TlI (F-43m) was studied in HSE06, where its calculated least direct gap equals 3.43 eV. Experiment gives TlI (Cmcm) a band gap of 2.8 eV.

Within HSE06, NaYSe2 (R-3m) is found to have a calculated least direct gap of 3.73 eV.